Ru substituting for Si at the (112)[1-10] symmetric tilt grain boundary in C11b WSi2, one solute atom per 0.82 nm² | r2SCAN meta-GGA (remark: not checked against measurements; the solute relaxes over 1 Å off that site) | minimum segregation energy over all sites, relative to a substitutional site in bulk WSi2 (negative if bound) -2.40 eV
Cu on the Si site at the coincidence interface between tetragonal WSi2(110) and Ti-terminated TiN(111), solute on the most open Si site, one per 0.71 nm², 4:9 cell match, 0.2° rotation, TiN strain 1.2% and 0.4% | r2SCAN meta-GGA (remark: not checked against measurements; an idealized interface, with no sites tried inside the TiN) | E_seg vs. substitutional solute in bulk WSi2 (E_seg < 0: segregation favored) 0.19 eV